DFT results

According to HSE06 ΔSCF on r2SCAN+rVV10 geometries, an F atom (in C2F3O2; bonded to C; one of 3 alike) of the adsorbed product of the step OH* + CF3COOH → O2CCF3* + H2O on α-cristobalite SiO2(101) with 4.9 single silanols per nm² (coverage 0.61 per nm²) (remark: not checked against measurements; the product may have lower forms) has a F 1s core-electron binding energy shift (ΔCEBE) relative to F bound to C in an isolated CF3COOH molecule of -0.48 eV.
According to ωB97M-V/SMD//B3LYP-D4, the aqueous oxidation of the Ge-Te bond of GeH2(OH)-TeGeH3 (a cluster model of GeTe) by H2O2 (3 further explicit waters, etchant at 1 mol/L, multistep oxidation) (remark: this method missed its lab check) has a ΔG of the reactant complex vs. separated reactants (25 °C) of 22.7 kJ/mol, a Gibbs energy of the first intermediate relative to the separated reactants (with the bond whole after the oxidant has split, 25 °C) of -103.8 kJ/mol, a Gibbs energy of the second intermediate relative to the separated reactants (with the bond whole after the oxidant has split, 25 °C) of -136.7 kJ/mol, a free-energy change from the separated reactants to the third transition state at 25 °C (formation of the Te-O bond and transfer of 2 H) of -115.8 kJ/mol, a Gibbs energy of the third intermediate relative to the separated reactants (with the bond whole after the oxidant has split, 25 °C) of -129.1 kJ/mol and a Gibbs free energy change at 25 °C from the separated reactants to transition state 4 (in which 2 H transfers occur) of -121.0 kJ/mol.
At the scalar-relativistic r2SCAN level, an isolated pair of neutral W atoms (lowest electronic state found, relative to the separate atoms) (remark: not checked against measurements; lacks spin-orbit coupling, which matters here) shows a two-body interaction energy at 1.8 Å separation of -1.674 eV and a two-body interaction energy at 2 Å separation of -3.509 eV.
At the r2SCAN level, interstitial S in Nb [Im-3m] (remark: not checked against measurements) shows a defect formation energy relative to the lowest-energy S site of 0.00 eV.